DFT results

PET-OMat-S (machine-learned potential) predicts that Mn12Ge5 (R32) has a shear modulus (Hill average) of 52.71 GPa, a Young's modulus (Hill average) of 131.9 GPa, an elastic constant C11 of 201.5 GPa, an elastic constant C12 of 84.53 GPa, an elastic constant C13 of 44.45 GPa and an elastic constant C33 of 105.3 GPa. DFT (PBEsol) predicts that cubic Sr2AgSb (strontium silver antimonide) (Fm-3m) has a shear modulus (Hill average) of 25.09 GPa, a Young's modulus (Hill average) of 61.82 GPa, an elastic constant C11 of 76.28 GPa, an elastic constant C12 of 19.46 GPa, an elastic constant C44 of 23.10 GPa and a Poisson's ratio (Hill average) of 0.232. PET-OMAD-S+D3(BJ) (machine-learned potential) predicts that CsSnBiBr6 (P-31m) has a shear modulus (Hill average) of 1.83 GPa, a Young's modulus (Hill average) of 5.22 GPa, a highest zone-centre vibration of the computed cell of 185.5 cm⁻¹, an energy relative to the P312 order of 36.95 meV/atom, a Poisson's ratio (Hill average) of 0.427 and a longitudinal speed of sound in a polycrystal of 1.735 km/s. PET-OMAD-S (machine-learned potential) gives rhombohedral CaSn2Bi2 intermetallic (R-3m) a shear modulus (Hill average) of 19.83 GPa, a Young's modulus (Hill average) of 50.54 GPa, an elastic constant C11 of 71.26 GPa, an elastic constant C12 of 25.46 GPa, an elastic constant C13 of 27.61 GPa and an elastic constant C33 of 42.20 GPa. SevenNet-l3i5 (machine-learned potential) predicts that hexagonal LaAuPb intermetallic (P6_3mc) has a shear modulus (Hill average) of 17.29 GPa, a Young's modulus (Hill average) of 47.41 GPa, an elastic constant C11 of 95.57 GPa, an elastic constant C12 of 72.67 GPa, an elastic constant C13 of 46.07 GPa and an elastic constant C33 of 62.92 GPa. PET-OMat-S (machine-learned potential) gives Ni3Fe (I4/mmm) (on the lattice of Ni3Sn) a shear modulus (Hill average) of 53.67 GPa, a Young's modulus (Hill average) of 134.2 GPa, an elastic constant C11 of 137.9 GPa, an elastic constant C12 of 43.26 GPa, an elastic constant C13 of 77.55 GPa and an elastic constant C33 of 142.4 GPa. r2SCAN+rVV10 gives rhombohedral F4GeMn (R-3m) a shear modulus (Hill average) of 26.79 GPa, a Young's modulus (Hill average) of 74.22 GPa, a largest spin moment on one atom of 4.500 μB and a Poisson's ratio (Hill average) of 0.385. MACE-MPA-0 (machine-learned potential) predicts that Ni3AgCu2 (P3m1) has a shear modulus (Hill average) of 60.85 GPa, a Young's modulus (Hill average) of 160.7 GPa, an elastic constant C11 of 259.2 GPa, an elastic constant C12 of 117.5 GPa, an elastic constant C13 of 84.21 GPa and an elastic constant C33 of 255.2 GPa. r2SCAN+D3(BJ) gives InAsS (C2/m) (on the lattice of InSbS) a shear modulus (Hill average) of 8.68 GPa, a Young's modulus (Hill average) of 19.85 GPa and a Poisson's ratio (Hill average) of 0.143. SevenNet-l3i5 (machine-learned potential) gives orthorhombic Hg2CdO3 (mercury cadmium oxide) (Cmc2_1) a shear modulus (Hill average) of 14.58 GPa, a Young's modulus (Hill average) of 41.24 GPa, a Poisson's ratio (Hill average) of 0.415, a longitudinal speed of sound in a polycrystal of 3.374 km/s, a transverse speed of sound in a polycrystal of 1.288 km/s and an elastic Debye temperature of 166.9 K. r2SCAN+D3(BJ) gives tetragonal CTe2 (P4_2/mnm) (at 0.5 GPa) a shear modulus (Hill average) of 2.79 GPa, a Young's modulus (Hill average) of 7.60 GPa, an elastic constant C11 of 9.43 GPa, an elastic constant C12 of 8.54 GPa and an elastic constant C13 of 8.51 GPa. r2SCAN meta-GGA predicts that GaAlAsSb (Pmc21) has a shear modulus (Hill average) of 38.05 GPa, a Young's modulus (Hill average) of 94.90 GPa, a Poisson's ratio (Hill average) of 0.247, a Vickers hardness (empirical estimate) of 5.745 GPa and a longitudinal speed of sound in a polycrystal of 4.910 km/s.